Simulation summary

With DFT-PBE, we obtain for HfSeI$_{2}$ (space group C2/m, no. 12) (remark: or more) a maximum directional electron effective mass of 50 m0 and a highest hole effective mass in any crystal direction of 50 m0.
With r2SCAN+rVV10, we obtain for ZrIBr (space group C2/m) (remark: or more) a maximum directional electron effective mass of 50 m0.
Calculations on NbON (space group Pmmn) with r2SCAN+D4 (remark: or more) yield a maximum directional electron effective mass of 50 m0 and a highest hole effective mass in any crystal direction of 50 m0.
With r2SCAN+D4, we obtain for MoAsTeSe (space group P$\bar{3}$m1, no. 164) (remark: or more) a maximum directional electron effective mass of 50 m0 and a highest hole effective mass in any crystal direction of 50 m0.
Calculations on KFePdO$_{4}$ (space group P2/m, no. 10) with DFT-r2SCAN (remark: or more) yield a maximum directional electron effective mass of 50 m0.
With r2SCAN+D4, we obtain for WMo$_{2}$Se$_{4}$S$_{2}$ (space group P3m1, no. 156) (remark: or more) a maximum directional electron effective mass of 50 m0 and a highest hole effective mass in any crystal direction of 50 m0.
Calculations on AgMgScBr6 (space group P312) with DFT-r2SCAN (remark: or more) yield a maximum directional electron effective mass of 50 m0.
Calculations on MgTiN2 (space group Pmmn) with DFT-r2SCAN (remark: or more) yield a maximum directional electron effective mass of 50 m0.
With r2SCAN+rVV10, we obtain for α-ZrI$_{2}$ (remark: or more) a maximum directional electron effective mass of 50 m0.
With a calculation of effective masses (r2SCAN on HSE06+D3's structure, without spin-orbit coupling), we obtain for ordered HfNI$_{0.5}$Br$_{0.5}$ (space group Pmm2, no. 25) (remark: or more) a maximum directional electron effective mass of 50 m0.
With DFT-r2SCAN, we obtain for ZrPI (space group R$\bar{3}$m, no. 166) (remark: or more) a maximum directional electron effective mass of 50 m0.
With a calculation of effective masses (r2SCAN on HSE06+D3's structure, without spin-orbit coupling), we obtain for LaMg$_{2}$I$_{7}$ (space group P2$_{1}$/m, no. 11) (remark: or more) a maximum directional electron effective mass of 50 m0.